HSE06 on r2SCAN geometries run on amorphous InGaZnO₄ with a low mass density of 4.75 g cm⁻³, O atom (neighbours Zn at 1.90 Å (which has 3 O), In at 2.09 Å (6 O), Zn at 2.10 Å (4 O), In at 2.47 Å (5 O); 3.44 Å from the defect) at an O vacancy (charge +1; the missing O was bonded to 1 In and 3 Zn; nearest metals In at 2.1 Å, Zn at 2.1 Å, Zn at 2.4 Å, Zn at 3.0 Å and Zn at 3.1 Å) (remark: a learned potential made the glass; it may ionize in a larger cell; this form is never the stable one in HSE06) finished: N_s↑ − N_s↓ in the atom's PAW sphere = 0.007 electrons, spin-up minus spin-down p occupancy of the atom's PAW sphere = 0.040 electrons
HSE06 on r2SCAN geometries run on amorphous ternary oxide containing indium and zinc in a mole ratio of 5 to 1, In atom (neighbours O at 2.02, 2.11, 2.20 and 2.22 Å; nearest metal Zn at 2.77 Å; 1.6 Å from the defect) with the most spin in its sphere at an O vacancy (charge +1; the missing O was bonded to 2 In and 1 Zn; nearest metals In at 1.6 Å, Zn at 2.1 Å, In at 2.5 Å, In at 2.6 Å and Zn at 2.7 Å) (remark: a learned potential made the glass; it may ionize in a larger cell; this form is never the stable one in HSE06) finished: N_s↑ − N_s↓ in the atom's PAW sphere = 0.070 electrons, spin-up minus spin-down p occupancy of the atom's PAW sphere = 0.048 electrons, net spin of d character in the atom's projector augmented-wave sphere = 0.009 electrons
r2SCAN run on amorphous InGaZnO_x (In/Ga/Zn molar ratio 2/3/1), In atom (neighbours O at 2.03, 2.07, 2.07 and 2.13 Å; nearest metal Zn at 3.28 Å; 2.29 Å from the defect) at an O vacancy (charge +1; the missing O was bonded to 3 In; nearest metals In at 1.7 Å, In at 2.2 Å, In at 2.3 Å, Ga at 3.1 Å and Zn at 3.4 Å) (remark: a learned potential made the glass; this form is never the stable one in HSE06) finished: N_s↑ − N_s↓ in the atom's PAW sphere = 0.011 electrons, spin-up minus spin-down p occupancy of the atom's PAW sphere = 0.007 electrons, net spin of d character in the atom's projector augmented-wave sphere = 0.004 electrons
LAK on r2SCAN geometries run on amorphous ternary oxide containing indium and zinc in a mole ratio of 1 to 2, Zn atom (neighbours O at 1.91, 1.97 and 2.00 Å; H at 1.64 Å; nearest metal Zn at 2.72 Å; 1.64 Å from the defect) at an O vacancy holding one H (charge 0; as H on metal; the missing O was bonded to 1 In and 3 Zn; nearest metals Zn at 2.0 Å, Zn at 2.2 Å, Zn at 2.3 Å, In at 2.4 Å and Zn at 2.7 Å) (remark: a learned potential made the glass; it may ionize in a larger cell; this form is never the stable one in HSE06) finished: N_s↑ − N_s↓ in the atom's PAW sphere = 0.003 electrons, spin-up minus spin-down p occupancy of the atom's PAW sphere = 0.005 electrons, net spin of d character in the atom's projector augmented-wave sphere = 0.002 electrons
LAK on r2SCAN geometries run on amorphous ternary oxide containing gallium and zinc in a mole ratio of 1 to 5, Ga atom (neighbours O at 1.84, 1.84 and 1.85 Å; H at 1.73 Å; nearest metal Zn at 2.78 Å; 1.73 Å from the defect) at an O vacancy holding one H (charge 0; as H on metal; the missing O was bonded to 2 Ga and 1 Zn; nearest metals Ga at 1.9 Å, Ga at 2.0 Å, Ga at 2.5 Å, Zn at 2.5 Å and Zn at 3.1 Å) (remark: a learned potential made the glass; this form is never the stable one in HSE06) finished: N_s↑ − N_s↓ in the atom's PAW sphere = 0.002 electrons, spin-up minus spin-down p occupancy of the atom's PAW sphere = 0.003 electrons, net spin of d character in the atom's projector augmented-wave sphere = 0.000 electrons
HSE06 on r2SCAN geometries run on amorphous In-Ga-Zn oxide (In:Ga:Zn = 1:2:1), O atom (neighbours Ga at 1.83 Å (which has 3 O), Zn at 1.99 Å (4 O), In at 2.12 Å (5 O); 2.9 Å from the defect) at an O vacancy holding one H (charge 0; as H on metal; the missing O was bonded to 1 In, 2 Ga and 1 Zn; nearest metals Ga at 1.7 Å, In at 1.8 Å, Ga at 2.1 Å, Zn at 2.6 Å and Zn at 3.6 Å) (remark: a learned potential made the glass; this form is never the stable one in HSE06) finished: N_s↑ − N_s↓ in the atom's PAW sphere = 0.004 electrons, spin-up minus spin-down p occupancy of the atom's PAW sphere = 0.053 electrons
HSE06 on r2SCAN geometries run on amorphous In-Ga-Zn oxide (In:Ga:Zn = 2:1:1), O atom (neighbours Ga at 1.87 Å (which has 4 O), Zn at 1.96 Å (4 O), In at 2.20 Å (5 O); H at 2.24 Å; 2.24 Å from the defect) at an O vacancy holding two H (charge +1; as two H on metals; the missing O was bonded to 1 In, 1 Ga and 1 Zn; nearest metals Zn at 1.7 Å, Ga at 2.0 Å, In at 2.3 Å, Ga at 2.8 Å and Zn at 3.6 Å) (remark: a learned potential made the glass; the structure isn't a minimum in HSE06; this form is never the stable one in HSE06) finished: N_s↑ − N_s↓ in the atom's PAW sphere = 0.003 electrons, spin-up minus spin-down p occupancy of the atom's PAW sphere = 0.092 electrons
r2SCAN run on amorphous ternary oxide containing indium and gallium in a mole ratio of 1 to 5, O atom (neighbours Ga at 1.81 Å (which has 3 O), Ga at 1.89 Å (4 O), In at 2.12 Å (6 O); 3.2 Å from the defect) at an O vacancy (charge +1; the missing O was bonded to 3 Ga; nearest metals Ga at 1.8 Å, Ga at 2.2 Å, Ga at 2.4 Å, Ga at 3.4 Å and Ga at 3.5 Å) (remark: a learned potential made the glass; this form is never the stable one in HSE06) finished: N_s↑ − N_s↓ in the atom's PAW sphere = 0.006 electrons, spin-up minus spin-down p occupancy of the atom's PAW sphere = 0.076 electrons
LAK on r2SCAN geometries run on amorphous InGaZnO_x (In/Ga/Zn molar ratio 2/1/2), O atom (neighbours Ga at 1.83 Å (which has 3 O), In at 2.22 Å (5 O), In at 2.37 Å (6 O), In at 2.46 Å (6 O); 3.32 Å from the defect) at an O vacancy (charge +1; the missing O was bonded to 1 In and 2 Ga; nearest metals Ga at 1.7 Å, Ga at 1.9 Å, In at 2.6 Å, Ga at 3.1 Å and Zn at 3.4 Å) (remark: a learned potential made the glass; this form is never the stable one in HSE06) finished: N_s↑ − N_s↓ in the atom's PAW sphere = 0.005 electrons, spin-up minus spin-down p occupancy of the atom's PAW sphere = 0.066 electrons
HSE06 on r2SCAN geometries run on amorphous ternary oxide containing indium and gallium in a mole ratio of 2 to 1, O atom (neighbours Ga at 1.86 Å (which has 5 O), Ga at 1.89 Å (6 O), In at 2.12 Å (5 O); 3.18 Å from the defect) at an O vacancy (charge +1; the missing O was bonded to 1 In and 2 Ga; nearest metals Ga at 2.0 Å, In at 2.1 Å, Ga at 2.6 Å, Ga at 2.9 Å and In at 3.6 Å) (remark: a learned potential made the glass; the structure isn't a minimum in HSE06; it may ionize in a larger cell; this form is never the stable one in HSE06) finished: N_s↑ − N_s↓ in the atom's PAW sphere = 0.008 electrons, spin-up minus spin-down p occupancy of the atom's PAW sphere = 0.046 electrons
HSE06 on r2SCAN geometries run on amorphous ternary oxide containing indium and zinc in a mole ratio of 1 to 5, In atom (neighbours O at 2.03, 2.12, 2.14 and 2.21 Å; nearest metal Zn at 3.01 Å; 1.99 Å from the defect) with the most spin in its sphere at an O vacancy (charge +1; the missing O was bonded to 1 In and 3 Zn; nearest metals Zn at 2.0 Å, In at 2.0 Å, Zn at 2.3 Å, Zn at 2.4 Å and Zn at 3.6 Å) (remark: a learned potential made the glass; this form is never the stable one in HSE06) finished: N_s↑ − N_s↓ in the atom's PAW sphere = 0.042 electrons, spin-up minus spin-down p occupancy of the atom's PAW sphere = 0.044 electrons, net spin of d character in the atom's projector augmented-wave sphere = 0.010 electrons
LAK on r2SCAN geometries run on amorphous In-Ga-Zn oxide (In:Ga:Zn = 1:4:1), H atom (neighbours Zn at 1.67 Å (which has 3 O), Zn at 2.05 Å (4 O), In at 2.15 Å (5 O); nearest O at 2.60 and 2.61 Å) at an O vacancy holding one H (charge 0; as H on metal; the missing O was bonded to 1 In, 1 Ga and 2 Zn; nearest metals Zn at 1.7 Å, Zn at 1.9 Å, Ga at 2.2 Å, In at 2.4 Å and Ga at 3.5 Å) (remark: a learned potential made the glass; this form is never the stable one in HSE06) finished: N_s↑ − N_s↓ in the atom's PAW sphere = 0.001 electrons
HSE06 on r2SCAN geometries run on amorphous ternary oxide containing indium and gallium in a mole ratio of 1 to 2, In atom (neighbours O at 2.11, 2.17 and 2.23 Å; H at 2.11 Å; nearest metal Ga at 3.19 Å; 2.07 Å from the defect) with the most spin in its sphere at an O vacancy holding one H (charge 0; as H on metal; the missing O was bonded to 1 In and 3 Ga; nearest metals Ga at 2.1 Å, In at 2.1 Å, Ga at 2.3 Å, Ga at 2.4 Å and Ga at 3.3 Å) (remark: a learned potential made the glass; this form is never the stable one in HSE06) finished: N_s↑ − N_s↓ in the atom's PAW sphere = 0.243 electrons, spin-up minus spin-down p occupancy of the atom's PAW sphere = 0.076 electrons, net spin of d character in the atom's projector augmented-wave sphere = 0.000 electrons
r2SCAN run on amorphous In-Zn oxide (In:Zn = 1:3), Zn atom (neighbours O at 1.94, 1.96 and 1.97 Å; nearest metal Zn at 2.69 Å; 2.0 Å from the defect) at an O vacancy (charge +1; the missing O was bonded to 4 Zn; nearest metals Zn at 1.7 Å, Zn at 2.0 Å, Zn at 2.4 Å, Zn at 2.5 Å and Zn at 3.4 Å) (remark: a learned potential made the glass; this form is never the stable one in HSE06) finished: N_s↑ − N_s↓ in the atom's PAW sphere = 0.036 electrons, spin-up minus spin-down p occupancy of the atom's PAW sphere = 0.043 electrons, net spin of d character in the atom's projector augmented-wave sphere = 0.010 electrons
LAK on r2SCAN geometries run on amorphous ternary oxide containing indium and zinc in a mole ratio of 1 to 1, H atom (neighbours Zn at 1.77 Å (which has 4 O), In at 1.84 Å (4 O); nearest O at 2.38 and 2.39 Å) at an O vacancy holding one H (charge 0; as H on metal; the missing O was bonded to 2 In and 2 Zn; nearest metals In at 2.0 Å, Zn at 2.1 Å, In at 2.2 Å, Zn at 2.3 Å and Zn at 3.0 Å) (remark: a learned potential made the glass; it may ionize in a larger cell; this form is never the stable one in HSE06) finished: N_s↑ − N_s↓ in the atom's PAW sphere = 0.005 electrons
r2SCAN run on amorphous InGaZnO_x (In/Ga/Zn molar ratio 1/3/6), Zn atom (neighbours O at 1.96, 2.01, 2.16 and 2.20 Å; H at 1.73 Å; nearest metal Ga at 3.09 Å; 1.73 Å from the defect) at an O vacancy holding one H (charge 0; as H on metal; the missing O was bonded to 1 Ga and 2 Zn; nearest metals Ga at 1.7 Å, Zn at 1.8 Å, Zn at 2.2 Å, Zn at 2.6 Å and Ga at 3.2 Å) (remark: a learned potential made the glass; this form is never the stable one in HSE06) finished: N_s↑ − N_s↓ in the atom's PAW sphere = 0.009 electrons, spin-up minus spin-down p occupancy of the atom's PAW sphere = 0.018 electrons, net spin of d character in the atom's projector augmented-wave sphere = 0.012 electrons
LAK on r2SCAN geometries run on amorphous form of Ga₂O₃, O atom (neighbours Ga at 1.86 Å (which has 4 O), Ga at 1.88 Å (4 O), Ga at 1.92 Å (2 O); 2.72 Å from the defect) at an O vacancy holding one H (charge 0; as H on metal; the missing O was bonded to 2 Ga; nearest metals Ga at 1.2 Å, Ga at 2.2 Å, Ga at 3.2 Å, Ga at 3.5 Å and Ga at 3.5 Å) (remark: a learned potential made the glass; this form is never the stable one in HSE06) finished: N_s↑ − N_s↓ in the atom's PAW sphere = 0.006 electrons, spin-up minus spin-down p occupancy of the atom's PAW sphere = 0.026 electrons
LAK on r2SCAN geometries run on amorphous In-Ga-Zn oxide (In:Ga:Zn = 2:1:3), O atom (neighbours Zn at 2.03 Å (which has 4 O), In at 2.08 Å (4 O), In at 2.25 Å (4 O), In at 2.31 Å (6 O); 2.71 Å from the defect) at an O vacancy (charge +1; the missing O was bonded to 2 In, 1 Ga and 1 Zn; nearest metals In at 1.9 Å, Zn at 2.2 Å, Ga at 2.3 Å, In at 2.8 Å and Zn at 3.7 Å) (remark: a learned potential made the glass; this form is never the stable one in HSE06) finished: N_s↑ − N_s↓ in the atom's PAW sphere = 0.007 electrons, spin-up minus spin-down p occupancy of the atom's PAW sphere = 0.064 electrons
HSE06 on r2SCAN geometries run on amorphous ternary oxide containing gallium and zinc in a mole ratio of 5 to 1, Ga atom (neighbours O at 1.88, 1.90 and 1.90 Å; nearest metal Ga at 2.83 Å; 1.98 Å from the defect) with the most spin in its sphere at an O vacancy (charge +1; the missing O was bonded to 3 Ga; nearest metals Ga at 2.0 Å, Ga at 2.4 Å, Ga at 2.5 Å, Ga at 3.1 Å and Zn at 3.5 Å) (remark: a learned potential made the glass; this form is never the stable one in HSE06) finished: N_s↑ − N_s↓ in the atom's PAW sphere = 0.201 electrons, spin-up minus spin-down p occupancy of the atom's PAW sphere = 0.134 electrons, net spin of d character in the atom's projector augmented-wave sphere = 0.004 electrons
r2SCAN run on amorphous InGaZnO_x (In/Ga/Zn molar ratio 1/1/2), O atom (neighbours In at 2.13 Å (which has 4 O), In at 2.28 Å (6 O), In at 2.31 Å (6 O), In at 2.35 Å (5 O); 2.76 Å from the defect) at an O vacancy (charge +1; the missing O was bonded to 2 In and 2 Zn; nearest metals Zn at 2.0 Å, In at 2.1 Å, In at 2.3 Å, Zn at 2.4 Å and In at 3.2 Å) (remark: a learned potential made the glass; this form is never the stable one in HSE06) finished: N_s↑ − N_s↓ in the atom's PAW sphere = 0.006 electrons, spin-up minus spin-down p occupancy of the atom's PAW sphere = 0.047 electrons
LAK on r2SCAN geometries run on amorphous ternary oxide containing gallium and zinc in a mole ratio of 2 to 1, Ga atom (neighbours O at 1.84, 1.89 and 1.89 Å; nearest metal Ga at 3.03 Å; 1.77 Å from the defect) with the most spin in its sphere at an O vacancy (charge +1; the missing O was bonded to 3 Ga; nearest metals Ga at 1.8 Å, Ga at 1.8 Å, Ga at 2.6 Å, Ga at 3.5 Å and Ga at 3.5 Å) (remark: a learned potential made the glass; this form is never the stable one in HSE06) finished: N_s↑ − N_s↓ in the atom's PAW sphere = 0.124 electrons, spin-up minus spin-down p occupancy of the atom's PAW sphere = 0.102 electrons, net spin of d character in the atom's projector augmented-wave sphere = 0.005 electrons
LAK on r2SCAN geometries run on amorphous ternary oxide containing gallium and zinc in a mole ratio of 1 to 2, Zn atom (neighbours O at 1.96, 1.98, 1.99 and 2.20 Å; nearest metal Zn at 2.87 Å; 1.9 Å from the defect) at an O vacancy (charge +1; the missing O was bonded to 1 Ga and 2 Zn; nearest metals Ga at 1.7 Å, Zn at 1.9 Å, Zn at 2.3 Å, Ga at 3.0 Å and Ga at 3.5 Å) (remark: a learned potential made the glass; this form is never the stable one in HSE06) finished: N_s↑ − N_s↓ in the atom's PAW sphere = 0.019 electrons, spin-up minus spin-down p occupancy of the atom's PAW sphere = 0.026 electrons, net spin of d character in the atom's projector augmented-wave sphere = 0.013 electrons
HSE06 on r2SCAN geometries run on amorphous InGaZnO_x (In/Ga/Zn molar ratio 3/2/1), O atom (neighbours Ga at 1.87 Å (which has 3 O), Zn at 1.91 Å (4 O), Zn at 1.98 Å (4 O), In at 2.44 Å (6 O); 3.86 Å from the defect) at an O vacancy (charge +1; the missing O was bonded to 1 In and 2 Ga; nearest metals In at 2.1 Å, Ga at 2.2 Å, Ga at 2.4 Å, Ga at 3.2 Å and In at 3.8 Å) (remark: a learned potential made the glass; this form is never the stable one in HSE06) finished: N_s↑ − N_s↓ in the atom's PAW sphere = 0.005 electrons, spin-up minus spin-down p occupancy of the atom's PAW sphere = 0.043 electrons